First-principles data

With r²SCAN, we obtain for MnNi15Ge4 (space group #123) a volume per atom of 11.1 Å³ per atom.

With r2SCAN+rVV10, we obtain for C7H11KO9S (space group #2) a theoretical minimum direct band gap of 3.47 eV.